one chlorine atom introduced into the amorphous Ti37Al27C36 structure, mean of the model structures by DFT (r2SCAN) (remark: not checked against measurements; a site's energy may be too low, if the glass itself settled; a most stable site has a host atom moved to another place, and a lower one may have been missed; a learned potential made the glass) → zero-point correction to the solution energy at the most stable site (from Cl2 gas) 0.02 eV, zero-point correction to the activation energy of diffusion 0.00 eV
one chlorine atom introduced into the amorphous WSi2 structure, mean of the model structures by DFT (r2SCAN) (remark: not checked against measurements; the glass itself settled at a site, which makes this unsure; a site's energy may be too low, if the glass itself settled; a most stable site has a host atom moved to another place, and a lower one may have been missed; a learned potential made the glass) → zero-point correction to the solution energy at the most stable site (from Cl2 gas) 0.03 eV